DFT results

1. Y$_2$Rh$_5$P$_2$ [P4/mmm, #123]: r2SCAN CIELAB lightness 81, redness (a*) 1, CIELAB b* (+ yellow, − blue) 3, chroma in the CIE L*a*b* colour space 3
2. CaUO$_3$ [Pmma, #51]: HSE06 computed band gap 2.29 eV